First-principles data

At the HSE06 hybrid DFT level, Al substituting for Sn (7-fold site) in Ru3Sn7 (space group Im-3m) (1 in 28) (remark: doubtful) shows a substitution energy of -0.06 eV.